DFT results

r2SCAN run on MgP2 (space group P43212, #96) finished: density = 2.07 g/cm³, energy above competing phases = 60 meV/atom, cohesive energy = 3.31 eV/atom
r2SCAN run on In10Zr40N20S (space group Cm, #8), spin-unpolarized finished: density = 7.20 g/cm³, cohesive energy = 6.13 eV/atom, states at Fermi level = 0.37 per eV per atom
r2SCAN run on Ti32N33 (space group P-43m), no spin finished: density = 5.35 g/cm³, cohesive energy = 6.58 eV/atom, states at Fermi level = 0.413 per eV per atom
r2SCAN run on GaMgF5 (space group P-1, #2) finished: density = 3.80 g/cm³, energy above competing phases = 39 meV/atom, cohesive energy = 4.54 eV/atom
r2SCAN run on Ac3Rh2 (space group R-3) finished: density = 9.95 g/cm³, energy above competing phases = 38 meV/atom, cohesive energy = 4.91 eV/atom, states at Fermi level = 0.60 per eV per atom
r2SCAN+U run on Ni3Na2O5 (space group P-1, #2) finished: density = 5.24 g/cm³, energy above competing phases = 11 meV/atom
r2SCAN+rVV10 run on Sm16YbZn7Sb32 (space group I-42m) finished: density = 7.53 g/cm³, energy above competing phases = 45 meV/atom, states at Fermi level = 0.42 per eV per atom
r2SCAN run on FeNi2SbO6 (space group R3, #146) finished: density = 6.25 g/cm³, energy above competing phases = 31 meV/atom, cohesive energy = 4.80 eV/atom
r2SCAN+rVV10 run on Ni2GeSi (space group P21/m, #11) finished: density = 7.25 g/cm³, energy above competing phases = 22 meV/atom, cohesive energy = 5.05 eV/atom, states at Fermi level = 0.27 per eV per atom
r2SCAN run on PaSr2O4 (space group Pbam, #55) finished: density = 6.74 g/cm³, energy above competing phases = -9 meV/atom, cohesive energy = 6.44 eV/atom
r2SCAN run on Ni2Si3 (space group P63/mmc, #194) finished: density = 5.23 g/cm³, energy above competing phases = 14 meV/atom, cohesive energy = 5.04 eV/atom, states at Fermi level = 0.27 per eV per atom
r2SCAN+rVV10 run on barium metavanadate (space group C222, #21) finished: density = 3.99 g/cm³, energy above competing phases = -9 meV/atom, cohesive energy = 6.09 eV/atom
r2SCAN run on Bi2Pd5Li (space group Pmma, #51) finished: density = 11.55 g/cm³, energy above competing phases = 6 meV/atom, cohesive energy = 3.66 eV/atom, states at Fermi level = 0.50 per eV per atom
vdW-DF-cx run on Ge3As2Se6 (space group R-3m) finished: density = 5.74 g/cm³, energy above competing phases = 5 meV/atom
r2SCAN run on Ni4Ca4Ge3 (space group Cmcm, #63) finished: density = 4.82 g/cm³, energy above competing phases = -9 meV/atom, cohesive energy = 4.04 eV/atom, states at Fermi level = 0.42 per eV per atom
r2SCAN run on Ta2NbN (space group P4/nmm) finished: density = 13.50 g/cm³, energy above competing phases = 150 meV/atom, cohesive energy = 7.42 eV/atom, states at Fermi level = 0.71 per eV per atom